Calculated properties

[HSE06 on r2SCAN geometries] selenium-doped GaP (F-43m) with a dopant concentration of 7.7×10²⁰ atoms/cm³ (3.12% of the phosphorus replaced), non-SOC calculation, ordered array of neutral impurities, host at its undoped r2SCAN lattice constants (remark: not checked against measurements): energy of the conduction valley at L relative to the band edge (undoped host) = 0.240 eV, change on doping in the energy of the conduction valley at L relative to the band edge = 0.055 eV, energy of the conduction valley at Γ relative to the band edge (undoped host) = 0.508 eV, change on doping in the energy of the conduction valley at Γ relative to the band edge = 0.016 eV
[DFT (r2SCAN)] GaSb (F-43m) with Te on 6.25% of the Sb sites (1.1×10²¹ cm⁻³), periodic array of neutral dopants, at the undoped r2SCAN+rVV10 lattice, no spin-orbit coupling (remark: not checked against measurements): energy of the conduction valley at L relative to the band edge (undoped host) = 0.195 eV, change on doping in the energy of the conduction valley at L relative to the band edge = 0.041 eV, energy of the conduction valley at 0.81 of the way from Γ to X relative to the band edge (undoped host) = 0.559 eV, change on doping in the energy of the conduction valley at 0.81 of the way from Γ to X relative to the band edge = 0.050 eV
[HSE06 on r2SCAN geometries] selenium-doped SiGe (F-43m) with a dopant concentration of 7.3×10²⁰ atoms/cm³ (3.12% of the silicon replaced), neutral dopants periodically arranged in the ordered alloy, cell fixed to the undoped r2SCAN one, site point group -43m, spin-orbit interaction omitted (remark: not checked against measurements; its carriers are neither clearly free nor bound): energy of the conduction valley at L relative to the band edge (undoped host) = 0.427 eV
[HSE06 on r2SCAN geometries] aluminum-doped ZnTe (F-43m) with a dopant concentration of 5.6×10²⁰ atoms/cm³ (3.12% of the zinc replaced), periodically repeated neutral impurity, at the pure host's r2SCAN+rVV10 lattice constants, SOC not included (remark: not checked against measurements): energy of the conduction valley at L relative to the band edge (undoped host) = 0.396 eV, change on doping in the energy of the conduction valley at L relative to the band edge = 0.004 eV
[TASK on r2SCAN geometries] scandium-doped GaP (F-43m) with a dopant concentration of 7.7×10²⁰ atoms/cm³ (3.12% of the gallium replaced), non-SOC calculation, ordered array of neutral impurities, host at its undoped r2SCAN lattice constants (remark: not checked against measurements): energy of the conduction valley at L relative to the band edge (undoped host) = 0.232 eV, change on doping in the energy of the conduction valley at L relative to the band edge = 0.160 eV, energy of the conduction valley at Γ relative to the band edge (undoped host) = 0.797 eV, change on doping in the energy of the conduction valley at Γ relative to the band edge = 0.084 eV
[HSE06 on r2SCAN geometries] ZnTe (F-43m) with 6.25% of the Zn atoms replaced by Al (1.1×10²¹ cm⁻³), periodically repeated neutral impurity, at the pure host's r2SCAN+rVV10 lattice constants, SOC not included (remark: not checked against measurements): energy of the conduction valley at L relative to the band edge (undoped host) = 0.398 eV, change on doping in the energy of the conduction valley at L relative to the band edge = 0.004 eV
[LAK on r2SCAN geometries] magnesium-doped GaP (F-43m) with a dopant concentration of 7.7×10²⁰ atoms/cm³ (3.12% of the gallium replaced), non-SOC calculation, ordered array of neutral impurities, host at its undoped r2SCAN lattice constants (remark: not checked against measurements): energy of the conduction valley at L relative to the band edge (undoped host) = 0.230 eV, change on doping in the energy of the conduction valley at L relative to the band edge = -0.007 eV, energy of the conduction valley at Γ relative to the band edge (undoped host) = 0.665 eV, change on doping in the energy of the conduction valley at Γ relative to the band edge = 0.042 eV
[HSE06 on r2SCAN geometries] GaSb (F-43m) with C on 6.25% of the Ga sites (1.1×10²¹ cm⁻³), periodic array of neutral dopants, at the undoped r2SCAN+rVV10 lattice, no spin-orbit coupling (remark: not checked against measurements; its carriers are neither clearly free nor bound): energy of the conduction valley at L relative to the band edge (undoped host) = 0.178 eV, energy of the conduction valley at 0.81 of the way from Γ to X relative to the band edge (undoped host) = 0.527 eV